Within r2SCAN+rVV10, a (01-120) slab of HgIn4P4S in R3m, #160 (terminated by Hg over In4P4S, from the bulk band edges) is found to have an electron affinity of 4.57 eV.